## InP(110) surface without adsorbates, recoil ejection of P from the surface, single trajectory, P bonded to 3 In atoms of the slab and 0.01 Å lower than the highest atom, given 6.791 eV of kinetic energy along the outward normal, 1.47 nm² supercell, T = 0 K
r2SCAN molecular dynamics results
kinetic energy of the P along the normal (at 8.34 fs): 6.07 eV
kinetic energy of the P along the normal (at 17.64 fs): 4.45 eV
kinetic energy of the P along the normal (at 26.81 fs): 3.02 eV
kinetic energy of the P along the normal (at 40.29 fs): 1.87 eV
kinetic energy of the P along the normal (at 56.26 fs): 1.25 eV
kinetic energy of the P along the normal (at 77.59 fs): 0.88 eV